DFT results

DFT (PBE) run on L21 Ni2CuSb finished: ΔHf = -0.08 eV atom⁻¹
DFT (PBEsol) run on orthorhombic Cs2Nb2I3Br3 [Amm2, orthorhombic] finished: electron effective mass = 1.47 mₑ
PBE+D3(BJ) run on trigonal Te [P3_121, trigonal], (11-20) plane strained biaxially by -1.5% finished: (11-20) out-of-plane strain = 1.282 %
DFT (r2SCAN) run on monoclinic In5AlP6 [Cm, monoclinic] finished: unit-cell edge length a = 13.67 angstrom, b lattice parameter = 4.121 angstrom, unit-cell edge length c = 11.66 angstrom, density ρ = 4.399 g/cm3, average nearest-neighbor distance ⟨dNN⟩ = 2.489 angstrom, cell angle beta (conventional cell) = 115.2 degrees
PET-OMat-S (machine-learned potential) run on orthorhombic Ag3Ni3In2Sb2 [Pmm2, orthorhombic] (remark: without LO-TO splitting) finished: highest optical phonon frequency at Γ = 213 cm^-1
LAK run on monoclinic SnSiGe2 [Pm, monoclinic], (100) plane strained biaxially by +1.5% (remark: doubtful: the gap is so narrow that the bands may be crossed or inverted) finished: calculated minimum direct band gap = 0.113 eV
DFT (PBE) run on orthorhombic Ti2TaVSi4 [Pmm2, orthorhombic] finished: density ρ = 6.237 g/cm3, average nearest-neighbor distance ⟨dNN⟩ = 2.569 angstrom, unit-cell edge length a = 3.494 angstrom, b lattice parameter = 7.561 angstrom, unit-cell edge length c = 4.433 angstrom, ⟨dNN⟩ (Ta site, 12-fold coordination) = 2.774 angstrom
DFT-LDA run on tetragonal Sn2ZnO3 [P4mm, tetragonal] finished: average volume per atom = 15.9 Å³ per atom
SCAN run on monoclinic WMoO6 [C2/m, monoclinic] (remark: doubtful) finished: directionally averaged hole effective mass (harmonic mean) = 1.865 mₑ
PET-OMat-S (machine-learned potential) run on trigonal Al2NP [P3m1, trigonal], (0001) plane strained biaxially by -2.4% (remark: without LO-TO splitting) finished: highest optical phonon frequency at Γ = 635 cm^-1
DFT (PBEsol) run on YRu3Si2 [P6/mmm], -1% biaxial strain in the (11-20) plane finished: electronic DOS in a window of about ±0.2 eV centered on the Fermi energy = 0.885 states/eV per atom, strain energy per atom = 3.326 meV per atom, average of the two in-plane principal stresses (tension taken as positive) = -3.520 GPa
SevenNet-l3i5 (machine-learned potential) run on cubic TiIn3N4 [Pm-3m, cubic] finished: average volume per atom = 12.1 Å³ per atom
PBE+D3(BJ) run on trigonal BiSbTe2 [P3m1, trigonal], (0001) plane strained biaxially by -1.2% finished: (0001) out-of-plane strain = 1.368 %
DFT-LDA run on orthorhombic AlB5N6 [Amm2, orthorhombic], under an applied pressure of 1.5 GPa finished: electron effective mass = 0.54 mₑ
revPBE run on HfRuN2 [P-3m1] (remark: doubtful: it includes the strain energy of another functional's geometry) finished: ΔHf = -0.41 eV atom⁻¹
DFT (PBEsol) run on rhombohedral PbSrF4 [R-3m, rhombohedral], with the lattice vectors of BaSrF4 finished: calculated bandgap = 4.52 eV
GFN1-xTB (tight binding) run on monoclinic IrNi3Si4 [Pm, monoclinic] (remark: doubtful: it relaxed to a cell whose proportions differ from the given one's by over 8%) finished: shear modulus (VRH average) = 41.40 GPa, Hill-averaged Young's modulus = 110.5 GPa, Voigt-Reuss-Hill Poisson ratio ν_VRH = 0.334, isotropic aggregate VP = 4.868 km s⁻¹, polycrystalline transverse sound velocity = 2.430 km s⁻¹, Debye temperature ΘD from the average sound velocity = 334.9 K
DFT (PBEsol) run on tetragonal GdCoAgB2 [I-4m2, tetragonal], under an applied pressure of 4 GPa finished: change in cell volume = -2.297 %
DFT (PBE) run on hexagonal Be5Hf [P6/mmm, hexagonal] finished: average volume per atom = 10.2 Å³ per atom
DFT (PBE) run on trigonal Au5Ag6Al3 [P3m1, trigonal], with the lattice vectors of Au5Ag6In3 finished: calculated bandgap = 0.00 eV
SevenNet-0 (machine-learned potential) run on tetragonal Al5P4As [I-4m2, tetragonal] finished: elastic stiffness coefficient c44 = 41.33 GPa, Voigt-Reuss-Hill Poisson ratio ν_VRH = 0.328, hardness (Vickers, empirical estimate) = 4.956 GPa, isotropic aggregate VP = 7.016 km s⁻¹, polycrystalline transverse sound velocity = 3.551 km s⁻¹, Debye temperature ΘD from the average sound velocity = 427.6 K
DFT (PBEsol) run on monoclinic InAl5N6 [Cm, monoclinic], (100) plane strained biaxially by -1.2% finished: average volume per atom = 11.1 Å³ per atom
DFT (PBE) run on orthorhombic Zr2CSi [Pmm2, orthorhombic] finished: average vF = 2.607 10⁵ m/s
DFT-LDA run on cubic MnAl2O4 [Fd-3m, cubic], with the lattice vectors of MnV2O4 finished: magnetic moment = 0.71 μB/atom